| Formula | Symmetry | System | experiment | Method | Remark | Result |
|---|---|---|---|---|---|---|
| LuAl3O6 | R-3 | - | - | SevenNet-l3i5+D3(BJ) (machine-learned potential) | - | formation energy per atom -3.17 eV/atom |
| β-zinc pyrovanadate | - | -3.6% strain applied along the [100] axis | - | GW (G0W0 from PBE) | - | calculated minimum vertical band gap 3.724 eV |
| PbHgS2 | Amm2 | - | - | rev-vdW-DF2 | - | theoretical density 7.916 g/cm^3; mean nearest-neighbour (NN) spacing 2.705 Å; lattice parameter a 3.896 Å; unit-cell parameter b 3.789 Å; cell length c 13.41 Å; mean bond length between the Hg site and its 5 nearest neighbours 2.762 Å |
| pyrochlore indium digermanate | - | (001)-plane biaxial strain: +3.6%, cell clamped out of plane | - | r²SCAN | - | CBM effective mass 0.17 m_e |
| Co21B6Ge2 | Fm-3m | - | - | PBE | - | formation energy per atom -0.21 eV/atom |
| Ta2TiVC4 (tantalum titanium vanadium carbide) | C2/m | -1.2% strain applied along the [010] axis | - | PBE | - | volume per atom 10.3 Å³ per atom |
| RbLuO2 (rubidium lutetium oxide) | R-3m | - | - | r²SCAN | without LO-TO splitting | highest phonon wavenumber at q = 0 (without LO–TO splitting) 496 cm⁻¹ |
| WGeSi | I4mm | -3% biaxial strain in the (001) plane | - | PET-MAD-S 1.6 (machine-learned potential) | - | volume per atom 13.5 Å³ per atom |
| Bi2Ni2Ga2O9 (bismuth nickel gallium oxide) | Pbam | - | - | r²SCAN | - | total magnetic moment per atom 0.13 μ_B/atom |
| InGaTe2 (indium gallium telluride) | I4/mcm | (001)-plane biaxial strain: +3.6%, cell clamped out of plane | - | PBEsol | - | calculated VBM–CBM gap 0.00 eV |
| wurtzite zinc(II) selenide | P6_3mc | - | band gap 2.8 eV (wurtzite) | PBEsol+D3(BJ) | - | calculated VBM–CBM gap 1.42 eV |
| HfSiO4 (hafnium orthosilicate) | F-43m | fixed TiSiO4 cell | unstrained HfSiO4 (amorphous): band gap 6.0 eV | HSE06 | - | calculated VBM–CBM gap 7.56 eV |
| RuCuAl2 intermetallic | P4mm | - | - | PBEsol | - | volume per atom 13.1 Å³ per atom |
| ZnSiN2 (zinc silicon nitride) | P3m1 | - | - | GLLB-SC | - | CBM effective mass 0.26 m_e |
| TiTaRu2 intermetallic | P4/mmm | - | - | PBEsol | - | ρ_0λ within the basal plane 10.52 10⁻¹⁶ Ω m²; c-axis resistivity–mean free path product 7.737 10⁻¹⁶ Ω m² |
| PbTiO3 (lead titanium oxide) | P4mm | - | - | MS2 | - | calculated minimum vertical band gap 2.495 eV |
| Ni2Cu3Al3 intermetallic | P-6m2 | - | - | PBE | - | volume per atom 13.3 Å³ per atom |
| alpha-germanium | - | - | Knoop hardness 800 kgf/mm² (diamond, 298 K), longitudinal speed of sound 5.41 km/s, transverse speed of sound 3.2 km/s (cubic), Debye temperature 378 K (diamond) | rev-vdW-DF2 | - | theoretical Vickers hardness (H_v, empirical model) 6.160 GPa; longitudinal wave speed c_L in a polycrystal 4.766 km/s; isotropic aggregate V_S 2.846 km/s; θ_D from elastic constants 325.3 K |
| O3-nickel(IV) oxide | - | -1.2% isotropic strain within the (0001) plane | - | PBE+D3(BJ) | - | strain along the (0001) plane normal 0.682 % |
| Na2CdSn intermetallic | P6_3/mmc | - | - | HSE06+D3(BJ) | - | calculated VBM–CBM gap 0.00 eV |
| hexagonal MnNiGe | P63/mmc | -3% biaxial strain in the (0001) plane | - | PBE | - | density of states within about 0.2 eV of the Fermi energy 0.613 states/eV per atom; spin polarisation in the vicinity of the Fermi level -4.76 %; largest on-site spin moment 2.670 Bohr magnetons; elastic strain energy 24.71 meV per atom; average in-plane normal stress (+ tensile, − compressive) -11.32 GPa |
| La2 S1 Se2 | P-6m2 | - | - | PBEsol | - | CBM effective mass 0.91 m_e |
| Mo2PtCo | P3m1 | - | - | LDA | - | density of states within about 0.2 eV of the Fermi energy 1.056 states/eV per atom; mean carrier speed at the Fermi energy 3.221 10⁵ m/s; spin polarisation in the vicinity of the Fermi level -6.04 %; largest on-site spin moment 0.843 Bohr magnetons |
| hexagonal diamond elemental silicon | - | +0.5% strain applied along the [1-100] axis | - | modified Tersoff (force field) | - | elastic strain energy 0.277 meV per atom; uniaxial normal stress (compression negative) 0.879 GPa |